Calculated properties

Calculations on the initial uptake of methoxo(methyl)bis(methylcyclopentadienyl)hafnium after the inhibitor trimethoxy(propyl)silane (100 Pa; a layer with a one-molecule gap in each cell wherever it stays) on clean Cu(111) vs. amorphous HfO₂ with 6.7 OH/nm² (under 10 Pa of precursor) with transition-state theory on optB88-vdW//r2SCAN+rVV10 (no better than guessing on published processes) (remark: r2SCAN+rVV10 missed its lab check on sticking probabilities; first steps on ideal surfaces, not a film's selectivity; one patch of a glass that a learned potential made; the limits are for a further step that takes 1 s or no time; this approach missed its lab check on selectivity) yield a minimum log10 ratio of the uptake rate on Cu(111) to that on HfO₂ at 150 °C of -10.3 and an upper limit of the common logarithm of the uptake rate on Cu(111) divided by that on HfO₂, 150 °C of 10.9.